Computed values

Task: estimate the DFT-r2SCAN result for CdAl4As4Se (R3m).
Answer: lattice constant a 4.050 Å, lattice constant c 50.36 Å, density 4.171 g/cm³ and mean distance to the nearest neighbour 2.465 Å